Crystal & Symmetry & System & Method & Rigidity modulus [GPa] & Modulus of elasticity [GPa] \\
\hline
HgAs2 & No. 164 & - & r2SCAN+rVV10 & 12 & 31 \\
KMn2Cu2AsSe2 & No. 99 & - & DFT (r2SCAN) & 13 & 35 \\
Mn3Si & No. 221 & - & DFT (r2SCAN) & 101 & 245 \\
CuZnO2 & No. 58 & - & r2SCAN+U & 27 & 74 \\
NiIr2O6 & P321 & - & DFT (r2SCAN) & 117 & 303 \\
ZnV3O6 & No. 7 & - & r2SCAN+U & 83 & 218 \\
FeScO3 & No. 62 & - & DFT (r2SCAN) & 88 & 230 \\
MgAl2SiN4 & Pmn21 & - & DFT (r2SCAN) & 123 & 306 \\
Ba2AlAtO6 & No. 225 & - & DFT (r2SCAN) & 85 & 215 \\
CuAlO(AsO4) & No. 62 & - & r2SCAN+U & 44 & 116 \\
Ta4V13W2CrB16 & I4/m & - & DFT (r2SCAN) & 216.6 & 512 \\
Cu3SnO5 & No. 15 & - & r2SCAN+U & 40 & 107 \\
TiW2O6 & No. 2 & - & r2SCAN+U & 74 & 199 \\
MoBr3 & R-3c & - & r2SCAN+U+rVV10 & 24 & 61 \\
LiAlMo4O8 & No. 216 & - & r2SCAN+U & 51 & 137 \\
Zn2CrN3 & No. 36 & - & DFT (r2SCAN) & 67 & 178 \\
Cu2ThO4 & No. 134 & - & r2SCAN+U & 70 & 187 \\
Cu18Zn2O15 & No. 82 & - & r2SCAN+rVV10 & 21 & 60 \\
cubic perovskite SrCrO3 & Pm-3m & no spin & DFT (r2SCAN) & 112 & 286 \\
NiOsO4 & No. 109 & - & r2SCAN+U & 80 & 211 \\
La3Cr2N6 & No. 139 & - & DFT-PBEsol & 83 & 216 \\
TiV6Ga & No. 210 & - & DFT (r2SCAN) & 50 & 131 \\
BeCrO3 & Pmn21 & - & DFT (r2SCAN) & 136.1 & 343 \\
Bi3SbPo2Te4 & No. 166 & - & r2SCAN+rVV10 & 19 & 47 \\